Simulation summary

O9 Pb1 Si4 (C2, #5) | SG4 | volume per atom: 11.1 Å^3/atom
Co1 Mo2 (I4/mcm, #140), -2.25% strain applied along the [110] axis | optB86b-vdW | density of states within about 0.2 eV of the Fermi energy: 1.120 states/eV per atom
Fe14 Mn1 Si1 (Cmmm, #65), +1.5% strain applied along the [100] axis | r²SCAN | magnetization M: 2.26 μ_B/atom
O8 U3 (Cmmm, #65), ε_biax = +2.25% in the (010) plane | GGA-PBEsol | magnetization M: 0.18 μ_B/atom